Compound & Case & Functional & Bond length from Ag to the ligand's amine N [Å] & Bond length from Ag to the ligand's alcohol OH [Å] \\
\hline
aqueous [Ag(C$_2$H$_7$NO)$_2$]⁺ ion & distorted T-shaped, singlet, ligand bound by 1 alcohol OH and 2 amine N, protonated at alcohol O and coordinated alcohol O; ligand, in any protonation state: ethanolamine & B3LYP-D4/C-PCM with no outer waters & 2.157 & 2.933 \\